We ran HSE on a (110)-oriented surface of Ti3RhZn2 (space group P4mm) (8.8 Å film) and found that its work function is 4.6 eV.
We ran GGA-PBEsol on a (100)-oriented surface of La3Ni7Cu2 (space group C2/m) (8.2 Å film) and found that its work function is 3.5 eV.
When the (100) surface of ScNi2Al2 (space group P4/nmm) (5.7 Å film) is calculated with r²SCAN+rVV10, the work function is 4.3 eV.
We ran r²SCAN+rVV10 on a (10-10)-oriented surface of Sc6MnAs2 (space group P-62m) (12.5 Å film) and found that its work function is 3.1 eV.
When a (110)-oriented surface of VNi2Al3 (space group P4/mmm) (7.8 Å film) is calculated with r²SCAN, the work function is 4.7 eV.
We ran WC on a (11-20)-oriented surface of CaLaPd4Ga2 (space group P-6m2) (6.5 Å film) and found that its work function is 3.3 eV.
When a (100) film of MgAg2Cu (about 10 Å thick ({110} on the underlying tetragonal axes), with Au for the outermost Ag) is calculated with mBEEF, the work function is 4.3 eV.
When a (110)-oriented surface of V5Mo4Rh (space group P4/mmm) (8.6 Å film) is calculated with GGA-PBEsol, the work function is 4.7 eV.
We ran LDA on the (100) surface of Mg5HfAu6 (space group C2/m) (20.9 Å film) and found that its work function is 4.4 eV.
We ran GGA-PBEsol on a (101)-oriented surface of AuCuIn4 (space group P4/mmm) (7.4 Å film) and found that its work function is 4.0 eV.
We ran GAM on the (110) surface of AgCu5Zn4 (space group P4/mmm) (8.3 Å film) (remark: doubtful: the cells may differ in a second way, such as a distortion that only some of them made, so their differences needn't come from the stated change) and found that its work function is 4.3 eV.
When the (11-20) surface of V4ZnC2S (space group P-6m2) (7.5 Å film) is calculated with r²SCAN+D3(BJ)-ATM, the work function is 4.1 eV.
When a (11-20)-oriented surface of ZrNb2WN4 (space group P3m1) (4.5 Å film) is calculated with optPBE-vdW, the work function is 4.1 eV.
When the (110) surface of RuCoGa2 (space group Fm-3m) (4.1 Å film) is calculated with LDA, the work function is 5.0 eV.
When a (010)-oriented surface of La5NS4 (space group R-3m) (7.9 Å film) is calculated with BLYP, the work function is 1.5 eV.
We ran GGA-PBEsol on a (110)-oriented surface of ScHfZnIn (space group P4mm) (8.9 Å film) and found that its work function is 3.8 eV.
We ran GGA-PBEsol on a (11-20)-oriented surface of La2GaAl2Ge (space group P-6m2) (6.5 Å film) and found that its work function is 3.8 eV.
When a (010)-oriented surface of ZrGa2 (space group Cmmm) (19.2 Å film) is calculated with GGA-PBEsol, the work function is 4.0 eV.
We ran AM05 on a (010)-oriented surface of HfIn2 (space group Cmmm) (6.7 Å film) and found that its work function is 3.8 eV.
We ran HSE on a (101)-oriented surface of CaSc4Ni5 (space group P4/mmm) (12.4 Å film) and found that its work function is 3.4 eV.
We ran optB86b-vdW+U+SOC on a (10-10) film of Y3CuAl5 (about 12 Å thick (on the ordered crystal's own axes)) and found that its work function is 3.5 eV.
When the (110) surface of Pd5Au4Bi (space group P4/mmm) (7.1 Å film) is calculated with GGA-PBEsol (remark: doubtful: the cells may differ in a second way, such as a distortion that only some of them made, so their differences needn't come from the stated change), the work function is 5.1 eV.
We ran r²SCAN on a (110)-oriented surface of HfTi2AlN (space group Cmcm) (6.0 Å film) and found that its work function is 3.6 eV.
When a (10-10)-oriented surface of ordered SrNi2Ge0.5Si0.5 (space group P-3m1) (3.5 Å film) is calculated with WC, the work function is 3.1 eV.
When a (100)-oriented surface of HfNb4N5 (space group I4/m) (7.0 Å film) is calculated with GGA-PBEsol, the work function is 3.4 eV.
When a (11-20)-oriented surface of Ag2CuAl2 (space group R3m) (7.1 Å film) is calculated with r²SCAN, the work function is 4.3 eV.
We ran HSE on a (101)-oriented surface of Nb3Pd2 (space group I4/mmm) (5.5 Å film) and found that its work function is 4.2 eV.
When a (100)-oriented surface of YAu4 (space group C2/m) (10.0 Å film) is calculated with GGA-PBEsol, the work function is 4.6 eV.
We ran r²SCAN on the (110) surface of Sc3Pd2Zn (space group P4/mmm) (4.7 Å film) and found that its work function is 3.5 eV.
When a (0001) film of Ca4Pt2Pd (about 8 Å thick (on the ordered crystal's own axes)) is calculated with LDA, the work function is 2.7 eV.
We ran r²SCAN+SOC on a (001)-oriented surface of Ca2Pd2Au3 (space group C2/m) (12.8 Å film) and found that its work function is 4.5 eV.
When a (010)-oriented surface of MnFe4PtNi2 (space group Cm) (6.8 Å film) is calculated with optPBE-vdW, the work function is 4.5 eV.